First-principles data

The point defect V_Te^{0} (site 2 of 2) in ordered MoS0.75Se0.75Te0.5 (space group Pm) (pure-element reservoirs, 24-atom supercell) was studied in rSCAN (remark: doubtful: it includes the strain energy of another functional's geometry), where its formation energy equals 1.9 eV.
Within PBE+D3(BJ), the point defect V_Ga^{0} in In2GaAs3 (space group I-4m2) (pure-element reservoirs, 30-atom supercell) (remark: doubtful: it includes the strain energy of another functional's geometry) is found to have a formation energy of 3.2 eV.
The point defect V_Se^{0} in Sb2SSeI2 (space group P21/m) (pure-element reservoirs, 24-atom supercell) was studied in PBE+D3(BJ), where its formation energy equals 1.5 eV.
Within SevenNet-l3i5 (machine-learned potential), the point defect C_i^{0} in body-centered tetragonal C (pure-element reservoirs, 32-atom supercell) (remark: doubtful) is found to have a formation energy of 6.7 eV.
The point defect V_Pt^{0} (site 1 of 2) in TiPt3 (space group Cmmm) (biaxially strained by -0.5% in the (110) plane, supercell of 32 atoms, platinum-rich) was studied in SevenNet-0 (machine-learned potential), where its formation energy equals 1.3 eV.
A neutral In vacancy in Zr2InC MAX phase (space group P63/mmc) (32-atom cell, from the pure elements) was studied in DFT (r2SCAN) (remark: doubtful: it includes the strain energy of another functional's geometry), where its formation energy equals 2.7 eV.
The point defect V_W^{0} in CsCl-type TaW (tungsten-rich, 32 atoms/cell) was studied in BLYP (remark: doubtful: it includes the strain energy of another functional's geometry), where its formation energy equals 2.4 eV.
Within LAK, the point defect Hf_Ta^{0} in HfTa2C3 (space group I4/mmm) (pure-element reservoirs, 30-atom supercell) (remark: doubtful: it includes the strain energy of another functional's geometry) is found to have a formation energy of -0.9 eV.
Within PBE+D3, the point defect V_Te^{0} (site 3 of 5) in BiSb3STe5 (space group Cm) (pure-element reservoirs, 30-atom supercell) (remark: doubtful: it includes the strain energy of another functional's geometry) is found to have a formation energy of 1.2 eV.
The point defect O_i^{0} in In2Ge2O7 (space group Fd-3m) (pure-element reservoirs, 44-atom supercell) was studied in r²SCAN+D3(BJ), where its formation energy equals 2.2 eV.
Within MACE-MPA-0 (machine-learned potential), the point defect V_S^{0} (next to 4 Zn) in ordered Hg0.5Zn0.5S (space group R3m) (pure-element reservoirs, 32-atom supercell) is found to have a formation energy of 3.5 eV.
The point defect Cu_i^{0} in chalcopyrite AgInSe2 (pure-element reservoirs, 32-atom supercell) was studied in SevenNet-l3i5 (machine-learned potential), where its formation energy equals 0.8 eV.
The point defect Si_Ge^{0} in ordered Ge0.25Si0.75 (space group Cmcm) (silicon-rich, 32 atoms/cell) was studied in DFT (LDA) (remark: doubtful: it includes the strain energy of another functional's geometry), where its formation energy equals 0.0 eV.
Within PET-OMat-S (machine-learned potential), the point defect V_N^{0} (site 8 of 8) in ordered Ge0.5Si2.5N4 (space group Pm) (pure-element reservoirs, 28-atom supercell) is found to have a formation energy of 5.0 eV.
Within DFT (PBEsol), a neutral Cu-on-Ni antisite (site 1 of 3) in Ni3Cu3Al2 (space group P-4m2) (32-atom cell, from the pure elements) is found to have a formation energy of 0.5 eV.
Within WC, the point defect V_S^{0} in a sheet of NbS2 (sulfur-rich, 36 atoms/cell) (remark: doubtful: it includes the strain energy of another functional's geometry) is found to have a formation energy of 1.9 eV.
Within SevenNet-0 (machine-learned potential), the point defect V_O^{0} in ceria (CeO2) (cerium-rich, 24 atoms/cell) is found to have a formation energy of -2.2 eV.
Within AM05, the point defect V_W^{0} in a sheet of WSSe (pure-element reservoirs, 36-atom supercell) (remark: doubtful: it includes the strain energy of another functional's geometry) is found to have a formation energy of 5.9 eV.
A neutral Se vacancy (next to 3 Ge and 3 Sn) in SnGe3Se2Te2 (space group R3m) (32-atom cell, from the pure elements) was studied in vdW-DF-cx (remark: doubtful: it includes the strain energy of another functional's geometry), where its formation energy equals 2.5 eV.
The point defect V_Al^{0} (site 3 of 6) in GaAl6PAs6 (space group Imm2) (pure-element reservoirs, 28-atom supercell) was studied in PET-OMAD-S (machine-learned potential), where its formation energy equals 3.7 eV.
Within DFT (PBE), the point defect Zn_i^{0} in MgZn5O6 (space group P3m1) (pure-element reservoirs, 36-atom supercell) is found to have a formation energy of 3.4 eV.
Within MACE-MPA-0+D3(BJ) (machine-learned potential), the point defect As_P^{0} (site 5 of 5) in B6P5As (space group Cm) (pure-element reservoirs, 36-atom supercell) is found to have a formation energy of 0.9 eV.
A neutral O vacancy (next to 1 Cd and 3 Zn) in CdZnO2 (space group P3m1) (32-atom cell, from the pure elements) was studied in DFT (r2SCAN), where its formation energy equals 3.7 eV.
Within DFT (PBEsol), the point defect Al_i^{0} in Ga2AlN3 (space group Cm) (pure-element reservoirs, 36-atom supercell) is found to have a formation energy of 7.2 eV.